First-principles data

| compound | case | functional | remark | result |
|---|---|---|---|---|
| a-Si<sub>3</sub>N<sub>4</sub> surface at coverages of 4.3 nm⁻² for NH<sub>2</sub> and 4.3 nm⁻² for NH | surface N atom (bonded to 3 H and Si; donating 2 H bonds to Cl, donating an H bond to N; 0.9 Å below the adsorbate-free surface's top heavy atom) beside intact adsorbed TaCl5, adsorption density 0.86 nm⁻² | PBEsol ΔSCF on r²SCAN+rVV10 geometries | its lab check passed, but had no case like this; one small patch, and a learned potential made the glass; the surface is metastable, as it has a lower form; a bond of the surface opens | core-level N 1s binding energy (from the vacuum level of the adsorbate-free surface, calibrated to one measured line) 403.64 eV; core-level N 1s binding-energy shift (relative to the substrate's own line) 2.48 eV |
| pristine α-Al<sub>2</sub>O<sub>3</sub>(0001) | N atom (in C2H6N; bonded to 2 C, and to Al of the surface) of reacted SiMe2(NMe2)2 (split into C4H12NSi (on Al and O) and C2H6N (on Al)), adsorption density 0.73 nm⁻² | r²SCAN ΔSCF on r²SCAN+rVV10 geometries | its lab check passed, but had no case like this; other products may be lower | core-level N 1s binding energy (from the vacuum level of the adsorbate-free surface, calibrated to one measured line) 402.00 eV |
| amorphous SiO<sub>2</sub> bearing 4.1 OH groups per square nanometer | N atom (bonded to 2 C and Zr, and to Si of the surface) of intact adsorbed Zr(NMe2)4, adsorption density 0.69 nm⁻² | PBEsol ΔSCF on r²SCAN+rVV10 geometries | its lab check passed, but had no case like this; one small patch, and a learned potential made the glass; the surface is metastable, as it has a lower form; at best metastable, as a reacted form is lower | core-level N 1s binding energy (from the vacuum level of the adsorbate-free surface, calibrated to one measured line) 403.86 eV |
| orthorhombic Hf0.5Zr0.5O2 between TiN(111) electrodes | N atom (bonded to 3 Ti at 2.10 to 2.15 Å and 2 Zr at 2.15 to 2.19 Å; 3.6 Å from the defect's centre; 1.3 Å outside the electrode's outer plane that the polarization points towards) at Al on Ti's site (in the electrode's outer plane that the polarization points towards) in a stack | LAK ΔSCF on r²SCAN geometries | atoms' shifts narrowly missed their lab check; one small model of the interface; includes a wider rearrangement of the stack; atoms move off their sites; the stack's own moments are left out | core-level N 1s binding energy (from the Fermi level, calibrated to one measured line) 397.00 eV; core-level N 1s binding-energy shift (relative to the mean line inside the electrode without the defect) 0.01 eV |